Computed values

Formula; System; Functional; Remark; Result
methyl-terminated OSG (SiCOH) with Me/Si ≈ 0.67 (Si27C18O45H54 cell); reaction Si-O + HCl → Si-Cl + H-O of one molecule with one Si-O bond, at one 1.63 Å bond picked for a low transition state, with the attacked Si bonded to 3 O and 1 C, and the leaving O to 2 Si at an angle of 140° to the bond, before the molecule comes; r2SCAN+rVV10; the glass is a bond-switching model; "Bader charge of the attacked Si 3.15 e; Bader charge of the leaving O -1.65 e"
a-SiCN:H with 39 at.% H (modeled as Si36N22C28H54); reaction Si-C + H2S → Si-SH + H-C of one molecule with one Si-C bond, unreacted molecule next to one representative bond, d(Si–C) = 1.9 Å, attacked Si bound to 1 N + 3 C, leaving C to 1 H + 3 Si, angles to the bond at C = 104°, 110°, 121°; r2SCAN+rVV10; the glass is a bond-switching model; "Bader charge of the attacked Si 2.78 e; Bader charge of the leaving C -2.05 e; Bader charge of the molecule's S 0.06 e; Bader charge of the transferred H -0.07 e"